{"compound": "SrGeO3(011) surface", "space_group": "P-1, No. 2", "system": "terminated by Sr (out of SrO2), with O, 2 O (out of GeO3), O, SrGe, GeO (out of GeO3), O, Sr, 2 O (out of SrO2) and Ge2O2 beneath", "method": "r2SCAN", "surface energy [J/m²]": 0.8}
{"compound": "VTi3C4(201) surface", "space_group": "Cmmm, No. 65", "system": "VTi3C4-terminated, with VTi3C4 beneath", "method": "r2SCAN", "surface energy [J/m²]": 1.6}
{"compound": "Wadsley–Roth VNb9O25(100) surface", "system": "terminated by half a layer of O, with NbO2 beneath", "method": "r2SCAN", "surface energy [J/m²]": 0.9}
{"compound": "Cu4SrAs2(0001) surface", "space_group": "R-3m, No. 166", "system": "terminated by half a layer of Sr, with As beneath", "method": "r2SCAN", "surface energy [J/m²]": 1.1}
{"compound": "WCaO4(010) surface", "space_group": "P2/c, No. 13", "system": "terminated by 2 O, with Ca beneath", "method": "r2SCAN", "surface energy [J/m²]": 0.4}
{"compound": "alpha-VAg3O4(11-1) surface", "system": "terminated by half a layer of Ag, with O beneath", "method": "r2SCAN", "surface energy [J/m²]": 0.4}
{"compound": "GaScCa2Te5(010) surface", "space_group": "Cmc21, No. 36", "system": "Te-terminated, with Te beneath", "method": "r2SCAN+rVV10", "surface energy [J/m²]": 0.4}
{"compound": "Fe2HoGe2(103) surface", "space_group": "I4/mmm, No. 139", "system": "Fe-terminated, with Ge beneath", "method": "r2SCAN", "surface energy [J/m²]": 1.3}
{"compound": "Rh2CaGe2(103) surface", "space_group": "I4/mmm, No. 139", "system": "Rh-terminated, with Ge beneath", "method": "r2SCAN", "surface energy [J/m²]": 1.2}
{"compound": "CrSrF6(11-1) surface", "space_group": "C2/m, No. 12", "system": "terminated by 2 F, with SrCrF2 beneath", "method": "r2SCAN+U", "surface energy [J/m²]": 0.2}
{"compound": "Gd5Ru2", "space_group": "C2/c", "system": "(001) surface, ending in GdRu over Gd", "method": "r2SCAN", "surface energy [J/m²]": 1.2}
{"compound": "ZnSrSbF(102) surface", "space_group": "P4/nmm, No. 129", "system": "ZnF-terminated, with Sb beneath", "method": "r2SCAN", "surface energy [J/m²]": 0.4}